With r2SCAN+SOC, we obtain for the (11-20) surface of NiAs-type TiSe [P63/mmc] (5.0 Å film) (remark: doubtful: it includes the strain energy of another functional's geometry) a specific surface energy of 0.93 J/m^2.